First-principles data

Ti₃Pd₅ [P4/mmm], lithium-for-palladium substitution (Li(Pd)) (next to 5 Pd and 5 Ti), 1 out of 20 / GGA-PBE / substitution energy 0.63 eV
ZnS [Cm], Cu substituting for Zn (site 5 of 5), 1 in 15 / MACE-MPA-0 (machine-learned potential) / substitution energy 1.54 eV
rock-salt NbC [Fm3̄m], oxygen-for-carbon substitution (O(C)), 1 out of 16 / GGA-PBE (remark: doubtful: it includes the strain energy of another functional's geometry) / substitution energy -2.98 eV
In₂GaAs₃ [I4̄m2], phosphorus-for-arsenic substitution (P(As)) (next to 2 Ga and 2 In), 1 out of 15 / GGA-PBE (remark: doubtful: it includes the strain energy of another functional's geometry) / substitution energy 0.04 eV